Compound; System; Functional; Remark; Result
aqueous cleavage of the Si-O bond of Si(OH)-O at a bridgehead of the cage Si(OSiH2O)3SiH (a cluster model of SiO2) by acid hydrolysis with H3O⁺; 3 added explicit waters, c(etchant) = 1 mol/L, along the associative path; LC-ωPBE-D3(BJ)/SMD//B3LYP-D4; "this method missed its lab check; probably too high, as the hydronium must stay beside the bond"; "Δ‡G at 25 °C (greatest increase from the reactants or any preceding local minimum) 88.9 kJ/mol; log10(k_Eyring/s⁻¹) per bond at 25 °C with 1 mol/L etchant -2.8"
HCl-induced Ti–N bond rupture in the oxidized titanium nitride surface model Ti(OH)₃-NH₂ under aqueous conditions; 3 additional explicit water molecules, 1 M preassociated etchant, incoming ligand binds to the metal first; r2SCAN-D4/SMD//B3LYP-D4; "this method missed its lab check; a lower path may exist; the metal has fewer neighbors than in many solids, so may react far more easily than its film; the metal may hold too few waters; ωB97M-V's barriers on metals are below measured ones"; "Δ‡G at 25 °C (greatest increase from the reactants or any preceding local minimum) 107.3 kJ/mol; base-10 logarithm of the per-bond Eyring rate in s⁻¹ at 25 °C and a pre-associated etchant concentration of 1 mol L⁻¹ -6.0"
breaking of the Hf-O bond by HCl(aq) in hafnium silicate modeled as the cluster HfF₃-OSi(OH)₃; 3 additional explicit water molecules, 1 M preassociated etchant, incoming ligand binds to the metal first; ωB97M-V/SMD//B3LYP-D4; "this method missed its lab check; the metal has fewer neighbors than in many solids, so may react far more easily than its film; the metal may hold too few waters; ωB97M-V's barriers on metals are below measured ones; forms with a further bridge, which can be much lower, were left out"; "Δ‡G at 25 °C (greatest increase from the reactants or any preceding local minimum) 24.1 kJ/mol; base-10 logarithm of the per-bond Eyring rate in s⁻¹ at 25 °C and a pre-associated etchant concentration of 1 mol L⁻¹ 8.6"
the aqueous cleavage of the Si-O bond of Si(CH3)-O at a corner of the cage Si4O6, whose other corners bear H (a cluster model of a low-k organosilicate) by F⁻; 3 further explicit waters, etchant at 1 mol/L, associative path; ωB97M-V/C-PCM//B3LYP-D4; this method missed its lab check; "Δ‡G at 25 °C (greatest increase from the reactants or any preceding local minimum) 47.3 kJ/mol; log10(k_Eyring/s⁻¹) per bond at 25 °C with 1 mol/L etchant 4.5"
Si–Cl bond cleavage by F⁻ in SiH(SiH₃)₂–Cl (a cluster model of halogen-etched silicon) in aqueous solution; 3 added explicit waters, c(etchant) = 1 mol/L, along the associative path; ωB97M-V/C-PCM//B3LYP-D4; "this method missed its lab check; rough, as its top isn't a saddle"; "Δ‡G at 25 °C (greatest increase from the reactants or any preceding local minimum) 37.3 kJ/mol; log10(k_Eyring/s⁻¹) per bond at 25 °C with 1 mol/L etchant 6.3"
aqueous-phase H₂O₂ oxidation of the Ge-Ge bond in a Ge(GeH₃)(SiH₃)(OH)-GeH₃ cluster representing SiGe; microsolvated by 3 additional waters, etchant at 1 mol L⁻¹, alternative to the lowest-energy path found, oxidation in a single step; LC-ωPBE-D3(BJ)/SMD//B3LYP-D4; "this method missed its lab check; ωB97M-V's barriers for Ge and SiGe are far above those from measured etch rates"; Δ‡G at 25 °C (greatest increase from the reactants or any preceding local minimum) 191.1 kJ/mol
the aqueous cleavage of the Si-F bond of SiF3-F by HO2⁻ (keeping its O-O bond); 3 further explicit waters, etchant at 1 mol/L, associative path; ωB97M-V/C-PCM//B3LYP-D4; this method missed its lab check; "ΔG‡ at 25 °C (maximum rise in G from the reactants or any prior on- or off-path minimum) 68.4 kJ/mol; log10(k_Eyring/s⁻¹) per bond at 25 °C with 1 mol/L etchant 0.8"
Zn-O bond cleavage in Zn(OH)(H₂O)₂-OGa(OH)₂(H₂O) (a cluster model for In, Ga, Zn or Sn oxides such as IGZO or ITO) by OH⁻ in aqueous solution; hydrolysis in 1 M etchant with 3 extra explicit solvent waters; ωB97M-V/SMD//B3LYP-D4; "this method missed its lab check; the metal has fewer neighbors than in many solids, so may react far more easily than its film; the metal may hold too few waters; ωB97M-V's barriers on metals are below measured ones; forms with a further bridge, which can be much lower, were left out"; "Δ‡G at 25 °C (greatest increase from the reactants or any preceding local minimum) 27.7 kJ/mol; log10(k_Eyring/s⁻¹) per bond at 25 °C with 1 mol/L etchant 7.9"
silicon–carbon bond scission by the HF₂⁻ ion in water for SiC or SiCO modeled as the cluster Si(OH)₃-CH(SiH₃)₂; 3 added explicit waters, c(etchant) = 1 mol/L, along the associative path; PBE0-D3(BJ)/SMD//B3LYP-D4; this method missed its lab check; "Δ‡G at 25 °C (greatest increase from the reactants or any preceding local minimum) 117.0 kJ/mol; log10(k_Eyring/s⁻¹) per bond at 25 °C with 1 mol/L etchant -7.7"
the aqueous cleavage of the Hf-O bond of Hf(OH)3-OAl(OH)2(H2O) (a cluster model of doped or mixed HfO2) by HF; 3 further explicit waters, etchant at 1 mol/L, a path on which the metal first binds the new group; LC-ωPBE-D3(BJ)/SMD//B3LYP-D4; "this method missed its lab check; the metal has fewer neighbors than in many solids, so may react far more easily than its film; the metal may hold too few waters; ωB97M-V's barriers on metals are below measured ones; forms with a further bridge, which can be much lower, were left out"; "Δ‡G at 25 °C (greatest increase from the reactants or any preceding local minimum) 54.3 kJ/mol; log10(k_Eyring/s⁻¹) per bond at 25 °C with 1 mol/L etchant 3.3"
aqueous reaction of water with the GaAs model cluster Ga(OH)₂(H₂O)-AsH₂ that breaks the Ga–As bond; no further explicit waters, etchant at 1 mol/L, hydrolysis; ωB97M-V/SMD//B3LYP-D4; "this method missed its lab check; the metal has fewer neighbors than in many solids, so may react far more easily than its film; the metal may hold too few waters; ωB97M-V's barriers on metals are below measured ones"; "Δ‡G at 25 °C (greatest increase from the reactants or any preceding local minimum) 98.1 kJ/mol; common logarithm of the transition-state theory (TST) rate per bond per second in pure water at 25 °C -4.4"
acidic Si–N hydrolysis (cluster: Si(NH₂)₃-N(CH₃)SiH₃, model for: SiCN, etchant: aq. H₃O⁺); plus 3 explicit H2O, etchant conc. 1 M, proceeding associatively on a path other than the lowest found; ωB97M-V/SMD//B3LYP-D4; "this method missed its lab check; ωB97M-V's Si-N barriers are far below those from measured etch rates"; Δ‡G at 25 °C (greatest increase from the reactants or any preceding local minimum) 72.5 kJ/mol